Computed values

Calculations on dicalcium nitride (space group P3̄m1) with r2SCAN yield a spectral width of the transparent region above the lowest plasmon frequency of 0.54 eV, a width of the photon-energy interval showing hyperbolic behaviour of 1.07 eV, a C*_ab of 5, a CIE L* of 50, a redness (a*) of -2 and a b* of -5. With r2SCAN, we obtain for NaLi₃Au₂In₂ (space group P4̄m2) a spectral width of the transparent region above the lowest plasmon frequency of 0.00 eV, a width of the photon-energy interval showing hyperbolic behaviour of 0.00 eV, a C*_ab of 38, a CIE L* of 92, a redness (a*) of -10 and a b* of 37. Calculations on CaPtN (space group Amm2) with r2SCAN+rVV10 yield a spectral width of the transparent region above the lowest plasmon frequency of 0.00 eV, a width of the photon-energy interval showing hyperbolic behaviour of 2.43 eV, a C*_ab of 0.00, a CIE L* of 76, a redness (a*) of 0.00 and a b* of 0.00. With r2SCAN, we obtain for CaBiI (space group P4/nmm) a spectral width of the transparent region above the lowest plasmon frequency of 0.00 eV, a width of the photon-energy interval showing hyperbolic behaviour of 2.03 eV, a C*_ab of 31, a CIE L* of 73, a redness (a*) of 13 and a b* of 28. Calculations on K₅Bi₄ (space group C2/m) with r2SCAN+rVV10 yield a spectral width of the transparent region above the lowest plasmon frequency of 0.00 eV, a width of the photon-energy interval showing hyperbolic behaviour of 0.19 eV, a C*_ab of 6, a CIE L* of 59, a redness (a*) of 1 and a b* of -6. Calculations on NaCaTa₂O₆ (space group Amm2) with r2SCAN+rVV10 yield a spectral width of the transparent region above the lowest plasmon frequency of 2.30 eV, a width of the photon-energy interval showing hyperbolic behaviour of 1.59 eV, a C*_ab of 20, a CIE L* of 42, a redness (a*) of 20 and a b* of 1. With r2SCAN, we obtain for tantalum dioxide (space group I4₁/amd) a spectral width of the transparent region above the lowest plasmon frequency of 1.64 eV, a width of the photon-energy interval showing hyperbolic behaviour of 1.47 eV, a C*_ab of 28, a CIE L* of 86, a redness (a*) of -10 and a b* of 26. With r2SCAN, we obtain for InZrS₂ (space group R3̄m) a spectral width of the transparent region above the lowest plasmon frequency of 0.00 eV, a width of the photon-energy interval showing hyperbolic behaviour of 0.77 eV, a C*_ab of 21, a CIE L* of 59, a redness (a*) of -9 and a b* of -19.